formula; symmetry; method; result
OsU3Cs2O12; R-3m; DFT (r2SCAN); states at Fermi level with spin-orbit coupling 0.48 per eV per atom
Rb4AgU3S8; R-3m; r²SCAN+rVV10; states at Fermi level with spin-orbit coupling 0.27 per eV per atom
Ti3TaZn; C2/m; DFT (r2SCAN); "states at Fermi level with spin-orbit coupling 0.89 per eV per atom; cohesive energy with spin-orbit coupling 4.63 eV/atom"
Mg2AuSn; P4/mmm; DFT (r2SCAN); states at Fermi level with spin-orbit coupling 0.31 per eV per atom
Mg9In2Bi; P4/mmm; DFT (r2SCAN); states at Fermi level with spin-orbit coupling 0.38 per eV per atom
Zr4C2SbAs; P-6m2; DFT (r2SCAN); states at Fermi level with spin-orbit coupling 0.62 per eV per atom
Ir6RuTi; P4/mmm; DFT (r2SCAN); "states at Fermi level with spin-orbit coupling 0.78 per eV per atom; cohesive energy with spin-orbit coupling 6.51 eV/atom"
Pt6Sc5Y; Cmmm; DFT (r2SCAN); "states at Fermi level with spin-orbit coupling 0.55 per eV per atom; cohesive energy with spin-orbit coupling 5.84 eV/atom"